First-principles data

At the GGA-PBEsol level, monoclinic CdHg₂SeTe₂ in Cm, #8 shows a lattice parameter along the a axis of 7.790 Å, a cell length b of 13.49 Å and a unit-cell parameter c of 7.384 Å. According to WC, a neutral Se vacancy in Mg2SeTe in R3m (52-atom cell, from the pure elements) (remark: doubtful: it includes the strain energy of another functional's geometry) has an E_form of 4.09 eV. At the r2SCAN+SOC level, tetragonal YPt₂Cu in I4/mmm, #139 shows an E_f of -0.77 eV per atom. At the GGA-PBEsol level, GaAl2P2Sb in Cm shows a mean atomic volume of 22.9 Å^3/atom. According to PBE0, monoclinic MgCd₂Te₃ in Cc, #9 has a calculated widest gap in the density of states around EF of 2.777 eV and a calculated HOMO-LUMO gap of 2.777 eV. According to r²SCAN, tetragonal Hg₂GePbP₄ in I4̄, #82 has a calculated electronic band gap of 0.00 eV. According to optB88-vdW, substitutional Sb on the Si site in trigonal Sc₃MnAl₃Si₂ in P31m, #157 (1-in-6 replacement) (remark: not the ground state; doubtful) has a total magnetic moment per cell of 3.517 Bohr magnetons. According to SevenNet-0 (machine-learned potential), Gd2Pd4Si3Ge in Amm2 has a VRH shear modulus G of 34.58 GPa, a Hill Young's modulus EH of 94.76 GPa, a frequency of the highest optical mode at Γ in the computed cell of 403.2 cm⁻¹, an energy relative to the composition-weighted average of GdPd₂Si₂ and GdPd₂Ge₂ in their I4/mmm forms of -10.23 meV atom⁻¹, a Hill-averaged Poisson ratio of 0.370 and a speed of sound (longitudinal, polycrystalline) of 4.482 km/s. At the HSE level, a neutral Sc-on-Y antisite in YSc2Cu in Cmcm (32-atom cell, from the pure elements) (remark: doubtful: it includes the strain energy of another functional's geometry) shows an E_form of 0.18 eV. At the GGA-PBEsol level, an orthorhombic Zr₂Ru₃PdSi₃(110) slab in Amm2, #38 (t_film = 7.1 Å) shows a surface formation energy of 2.27 J/m2. At the LDA level, trigonal InGaSb₂ in P3m1, #156 shows a mean atomic volume of 30.9 Å^3/atom. According to HSE, a rhombohedral Li₂TlAsI₆(101̄0) slab in R3̄, #148 (t_film = 8.3 Å) has a VBM depth below vacuum of 6.62 eV.